When a substitutional iridium impurity at the gallium site in ZB gallium(III) arsenide (charge +2, atom: As with 1 Ir at 2.37 Å and 3 Ga at 2.52 Å, 2.4 Å from the defect) is calculated with HSE06 ΔSCF on r2SCAN geometries (remark: such values missed their lab check; one k-point can split like atoms by about 0.3 eV), the core-level As 3d binding-energy shift (relative to the perfect crystal) is 0.82 eV.